Computed values

Hf₂ZrNiSi₄ (Pm) by optB88-vdW -> electronic DOS in a window of about ±0.2 eV centered on the Fermi energy 0.534 states/eV per atom
Ga4N3P (P3m1) by r2SCAN -> electronic DOS in a window of about ±0.2 eV centered on the Fermi energy 0.044 states/eV per atom
PdNiGeSi (Pmn2₁) by r2SCAN -> electronic DOS in a window of about ±0.2 eV centered on the Fermi energy 0.263 states/eV per atom
TiPtAl₂ (Fm3̄m), lattice fixed to that of TiNiAl₂ by PBE -> electronic DOS in a window of about ±0.2 eV centered on the Fermi energy 0.610 states/eV per atom, mean magnitude of the group velocity on the Fermi surface 3.013 10⁵ m/s, DOS spin polarization near E_F 72.78 %, shear modulus (VRH average) 76.32 GPa, aggregate Young's modulus Y (VRH) 201.9 GPa, elastic stiffness c11 251.6 GPa
AlNbAs2Cl2 (P2/m), at 8 GPa by LDA (VWN) -> electronic DOS in a window of about ±0.2 eV centered on the Fermi energy 0.460 states/eV per atom
V₄CN₃ (Cmmm), lattice fixed to that of Nb₄CN₃ by PBE -> electronic DOS in a window of about ±0.2 eV centered on the Fermi energy 0.959 states/eV per atom, DOS spin polarization near E_F 38.51 %
Nb₃V₂N₅ (Amm2), -1% (100) biaxial strain by PBEsol -> electronic DOS in a window of about ±0.2 eV centered on the Fermi energy 0.138 states/eV per atom, strain energy per atom 5.013 meV/atom, mean in-plane stress σ_∥ (positive = tensile) -8.099 GPa
HfW₂CN₂ (P3̄m1) by PBE -> electronic DOS in a window of about ±0.2 eV centered on the Fermi energy 0.421 states/eV per atom
Hf₂Zr₃CN₄ (R3̄m), +0.5% (0001) biaxial strain by PBEsol -> electronic DOS in a window of about ±0.2 eV centered on the Fermi energy 0.316 states/eV per atom, strain energy per atom 0.771 meV/atom, mean in-plane stress σ_∥ (positive = tensile) 2.386 GPa
TiSTe, 2D slab by PBE -> electronic DOS in a window of about ±0.2 eV centered on the Fermi energy 0.431 states/eV per atom
GaAl₂ (P3̄m1) by SCAN -> electronic DOS in a window of about ±0.2 eV centered on the Fermi energy 0.373 states/eV per atom, mean magnitude of the group velocity on the Fermi surface 14.98 10⁵ m/s
MoN (molybdenum mononitride) (P6₃/mmc), -0.8% (0001) biaxial strain by LDA -> electronic DOS in a window of about ±0.2 eV centered on the Fermi energy 0.380 states/eV per atom
Pb2ZrNbO6 (P4/mmm), at 8 GPa by r2SCAN -> electronic DOS in a window of about ±0.2 eV centered on the Fermi energy 0.422 states/eV per atom
Pt (Fm-3m) by PBE -> electronic DOS in a window of about ±0.2 eV centered on the Fermi energy 1.901 states/eV per atom, mean magnitude of the group velocity on the Fermi surface 4.075 10⁵ m/s, shear modulus (VRH average) 56.44 GPa, aggregate Young's modulus Y (VRH) 157.5 GPa, elastic stiffness c11 310.6 GPa, elastic stiffness c12 220.0 GPa; vs observed: shear modulus = 61 GPa (fcc), Young's modulus = 170 GPa (fcc), C11 = 347 GPa (fcc), C12 = 250.7 GPa (fcc, 298 K)
Nb2Zr3N5 (R-3m), on the lattice of Hf2Zr3N5 by optB86b-vdW -> electronic DOS in a window of about ±0.2 eV centered on the Fermi energy 0.410 states/eV per atom
TaVB₂ (R3̄m) by PBEsol -> electronic DOS in a window of about ±0.2 eV centered on the Fermi energy 0.252 states/eV per atom, mean magnitude of the group velocity on the Fermi surface 4.587 10⁵ m/s
TiN (titanium nitride), lattice fixed to that of ZrN by PBE -> electronic DOS in a window of about ±0.2 eV centered on the Fermi energy 0.609 states/eV per atom, mean magnitude of the group velocity on the Fermi surface 5.298 10⁵ m/s
MgSiN₂ (magnesium silicon nitride) (P6̄m2) by r2SCAN -> electronic DOS in a window of about ±0.2 eV centered on the Fermi energy 0.526 states/eV per atom, mean magnitude of the group velocity on the Fermi surface 2.046 10⁵ m/s
CSi₇ (Amm2), uniaxial strain ε = -1% along [010] by PBE -> electronic DOS in a window of about ±0.2 eV centered on the Fermi energy 0.089 states/eV per atom
Bi₂RuAlO₆ (P4/mmm), lattice fixed to that of Bi₂RuFeO₆ by optB88-vdW -> electronic DOS in a window of about ±0.2 eV centered on the Fermi energy 0.414 states/eV per atom
hcp Ru (P63/mmc), -2.4% biaxial strain in the (10-10) plane by PW91 -> electronic DOS in a window of about ±0.2 eV centered on the Fermi energy 0.794 states/eV per atom, mean magnitude of the group velocity on the Fermi surface 6.827 10⁵ m/s, strain energy per atom 34.47 meV/atom, mean in-plane stress σ_∥ (positive = tensile) -17.63 GPa
RuPdNi₂Ge₄ (Pm), (001) biaxial strain, ε_∥ = -2.25%, ε_⊥ = 0 by PBE -> electronic DOS in a window of about ±0.2 eV centered on the Fermi energy 0.304 states/eV per atom, strain energy per atom 15.09 meV/atom, mean in-plane stress σ_∥ (positive = tensile) -7.785 GPa
ZrTaTi₂Si₄ (Pmm2), under an applied pressure of 3 GPa by PBE -> electronic DOS in a window of about ±0.2 eV centered on the Fermi energy 0.538 states/eV per atom
RuCo₃Si₄ (R3) by LAK -> electronic DOS in a window of about ±0.2 eV centered on the Fermi energy 0.286 states/eV per atom, DOS spin polarization near E_F -3.76 %, max. atomic spin moment m_s 1.046 Bohr magnetons
Ti2Si2MoC5 (R3m), -0.5% biaxial strain in the (10-10) plane by PBE -> electronic DOS in a window of about ±0.2 eV centered on the Fermi energy 0.351 states/eV per atom, strain energy per atom 0.714 meV/atom, mean in-plane stress σ_∥ (positive = tensile) -1.807 GPa
MnFeNi₆ (P4/mmm) by PBE -> electronic DOS in a window of about ±0.2 eV centered on the Fermi energy 0.735 states/eV per atom, DOS spin polarization near E_F -28.47 %, max. atomic spin moment m_s 3.093 Bohr magnetons
HfZrTiN₃ (P3m1), +2.25% (0001) biaxial strain by AM05 -> electronic DOS in a window of about ±0.2 eV centered on the Fermi energy 0.346 states/eV per atom
Ni₂CuSn (P6̄m2) by r2SCAN -> electronic DOS in a window of about ±0.2 eV centered on the Fermi energy 0.519 states/eV per atom
HfNbC₂ (P4/mmm), (100) biaxial strain, ε_∥ = +1.6%, ε_⊥ = 0 by PBE -> electronic DOS in a window of about ±0.2 eV centered on the Fermi energy 0.317 states/eV per atom, mean magnitude of the group velocity on the Fermi surface 6.811 10⁵ m/s, strain energy per atom 12.03 meV/atom, mean in-plane stress σ_∥ (positive = tensile) 9.919 GPa
FeNiB₂ (Pmc2₁) by WC (remark: doubtful: the average over energy may be far from the value at the Fermi level itself, and can even change the other way) -> electronic DOS in a window of about ±0.2 eV centered on the Fermi energy 0.319 states/eV per atom
fcc Ir (Fm-3m) by PBE -> electronic DOS in a window of about ±0.2 eV centered on the Fermi energy 0.891 states/eV per atom, mean magnitude of the group velocity on the Fermi surface 8.077 10⁵ m/s, shear modulus (VRH average) 227.9 GPa, aggregate Young's modulus Y (VRH) 563.4 GPa, elastic stiffness c11 601.7 GPa, elastic stiffness c12 232.2 GPa; vs observed: shear modulus = 214 GPa, Young's modulus = 524 GPa (fcc), C11 = 580 GPa (single crystal, 300 K), C12 = 242 GPa (fcc, 298 K)
MoP (molybdenum phosphide) (P6̄m2), -3% (101̄0) biaxial strain by vdW-DF-cx -> electronic DOS in a window of about ±0.2 eV centered on the Fermi energy 0.399 states/eV per atom, mean magnitude of the group velocity on the Fermi surface 6.116 10⁵ m/s, strain energy per atom 38.77 meV/atom, mean in-plane stress σ_∥ (positive = tensile) -14.62 GPa